Simulation summary

A Ga atom (neighbours O at 1.81, 1.84 and 1.94 Å; H at 1.54 Å; nearest metal In at 2.94 Å; 1.54 Å from the defect) at an O vacancy holding one H (charge -1; as H on metal; the missing O was bonded to 2 In and 1 Ga; nearest metals In at 1.8 Å, Ga at 2.1 Å, In at 2.4 Å, In at 3.5 Å and Ga at 3.5 Å) in amorphous InGaZnO4 (cooled at 270 K/ps) was studied in HSE06 on r2SCAN geometries (remark: such values missed their lab check; a learned potential made the glass; it may ionize in a larger cell; metals trap two of the electrons, and in HSE06 such forms are almost never as stable as charge +1), where its quadrupole interaction constant C_Q of the ⁷¹Ga nucleus equals 34.6 MHz and its η (EFG) equals 0.82.